First-principles data

According to r²SCAN + transition-state theory with r²SCAN vibrations, Ru2Si (space group Pnma) (0.2 at.% excess Ru) (remark: this method missed its lab check on diffusion in compounds; a lower path may exist) has an Ea of Ru net-transport diffusivity (not tracer) at 300 °C, ∥ c of 3.58 eV, a lg D of Ru parallel to c at 100 °C, mass-transport diffusivity rather than tracer diffusivity, D in cm² s⁻¹ of -48.1, a lg D of Ru parallel to c at 300 °C, mass-transport diffusivity rather than tracer diffusivity, D in cm² s⁻¹ of -31.2, a lg D of Ru parallel to c at 400 °C, mass-transport diffusivity rather than tracer diffusivity, D in cm² s⁻¹ of -26.6, a D0,c(Ru), net-transport diffusivity, not tracer of 2 cm²/s and an activation volume for net-transport (non-tracer) diffusion of Ru along the c axis of 1.02 atomic volumes.

According to ωB97X-D3(BJ), gaseous IrH(PF3)3 (name: hydridotris(trifluorophosphine)iridium) has a R_Ir–H of 1.651 Å, an Ir–P interatomic distance (central atom to ligand) of 2.198 Å, a smallest H–Ir–P bond angle of 82 °, a maximum H-Ir-P angle of 179 °, a smallest P–Ir–P valence angle of 98 ° and a widest P–Ir–P angle of 155 °.